{"formula": "LaEr2NC2", "sg": "P-3m1", "xc": "GGA-PBEsol", "net moment [μB/atom]": 1.09}
{"formula": "zinc-blende manganese(II) telluride", "xc": "TM", "remark": "not the ground state", "net moment [μB/atom]": 2.48}
{"formula": "Sr2EuCaMg2", "sg": "I4/mmm", "xc": "HSE", "remark": "not the ground state", "net moment [μB/atom]": 1.31}
{"formula": "GdPt5Al2", "sg": "I4/mmm", "xc": "GGA-PBEsol", "net moment [μB/atom]": 0.88}
{"formula": "Y2Mn3FeAl4C2", "sg": "Fmmm", "xc": "AM05", "net moment [μB/atom]": 0.18}
{"formula": "Ca2MnTeO6", "sg": "Fm-3m", "xc": "r²SCAN", "remark": "not the ground state", "net moment [μB/atom]": 0.50}
{"formula": "AgCr2BiBr8", "sg": "I422", "xc": "EV93", "remark": "not the ground state", "net moment [μB/atom]": 0.67}
{"formula": "L12 MnPd3", "sg": "Pm-3m", "xc": "WC", "net moment [μB/atom]": 1.13}